MgWO3 [P-1], (111) surface; DFT (r2SCAN); surface energy σ 1.09 J/m^2